DFT results

r²SCAN predicts that N3Y2Zr2 (R-3m) has a theoretical density of 6.19 g/cm³, a decomposition energy (negative if stable) of 97 meV atom⁻¹, a cohesive energy of 6.47 eV atom⁻¹ and a density of states at the Fermi level of 0.42 per eV per atom. r²SCAN+rVV10 predicts that Ag2BaGeS4 (I-42m) has a theoretical density of 4.95 g/cm³, a decomposition energy (negative if stable) of -31 meV atom⁻¹ and a cohesive energy of 4.05 eV atom⁻¹. Measurements on it find a density of 4.898 g/cm³ (tetragonal, calculated from X-ray cell). r²SCANh gives KBa31Ti7VN32 (P1) a theoretical density of 5.63 g/cm³ and a decomposition energy (negative if stable) of 56 meV atom⁻¹. r²SCAN+rVV10 gives SrTa2N4 (Pnma) a theoretical density of 9.65 g/cm³, a decomposition energy (negative if stable) of -50 meV atom⁻¹ and a cohesive energy of 6.80 eV atom⁻¹. DFT-LDA predicts that Pt4Si (Cmmm) has a theoretical density of 17.96 g/cm³, a decomposition energy (negative if stable) of 20 meV atom⁻¹ and a density of states at the Fermi level of 0.47 per eV per atom. vdW-DF3-opt2 predicts that F3Nb4S8Si (R3m) has a theoretical density of 3.60 g/cm³, a decomposition energy (negative if stable) of 48 meV atom⁻¹ and a density of states at the Fermi level of 0.36 per eV per atom. r²SCAN gives As5P3PdPt3 (R3) a theoretical density of 9.33 g/cm³, a decomposition energy (negative if stable) of 33 meV atom⁻¹ and a cohesive energy of 4.38 eV atom⁻¹. r²SCAN predicts that AlFeNbOs (F-43m) has a theoretical density of 10.90 g/cm³, a decomposition energy (negative if stable) of 14 meV atom⁻¹ and a cohesive energy of 6.09 eV atom⁻¹. HSE predicts that In3N (Pm-3m) has a theoretical density of 5.61 g/cm³ and a decomposition energy (negative if stable) of 945 meV atom⁻¹. r²SCAN predicts that BaSr2Ca2Si2N6 (C2/c) has a theoretical density of 4.22 g/cm³, a decomposition energy (negative if stable) of 15 meV atom⁻¹ and a cohesive energy of 4.93 eV atom⁻¹. r²SCAN+D4 predicts that In2Se5 (P2_12_12_1) has a theoretical density of 5.10 g/cm³ and a decomposition energy (negative if stable) of 29 meV atom⁻¹. r²SCAN gives GeSb7 (Pm) a theoretical density of 6.26 g/cm³, a decomposition energy (negative if stable) of 54 meV atom⁻¹, a cohesive energy of 2.66 eV atom⁻¹ and a density of states at the Fermi level of 0.25 per eV per atom. r²SCAN+rVV10 predicts that PdTe2V (Pmna) has a theoretical density of 7.26 g/cm³, a decomposition energy (negative if stable) of 143 meV atom⁻¹, a cohesive energy of 3.96 eV atom⁻¹ and a density of states at the Fermi level of 0.36 per eV per atom. r²SCAN+rVV10 predicts that ordered SiTeSe0.5S0.5 (C2) has a theoretical density of 4.03 g/cm³, a decomposition energy (negative if stable) of 49 meV atom⁻¹ and a cohesive energy of 3.71 eV atom⁻¹. vdW-DF3-opt2 gives Nb4CH3S8 (R3m) a theoretical density of 3.68 g/cm³, a decomposition energy (negative if stable) of 39 meV atom⁻¹ and a density of states at the Fermi level of 0.33 per eV per atom. r²SCAN predicts that MnO5SiSr (P-1) has a theoretical density of 4.59 g/cm³ and a cohesive energy of 5.75 eV atom⁻¹.